crystal & symmetry & case & theory & result \\
\hline
GeO$_2$ & C2/c & under biaxial strain of +0.5% in the (001) plane & DFT (PBEsol) & longest O bond length in the first coordination shell 1.758 Å; out-of-plane strain normal to (001) -0.147 % \\
Co$_2$NiSi$_6$ & I4/mmm & under biaxial strain of +1.6% in the (110) plane & DFT (PBE) & length of lattice vector a 3.804 Å; c-axis lattice parameter 16.41 Å; density 4.828 g/cm^3; mean nearest-neighbor separation 2.329 Å; d$_{min}$(Co–first shell) 2.316 Å; longest Co bond length in the first coordination shell 2.350 Å \\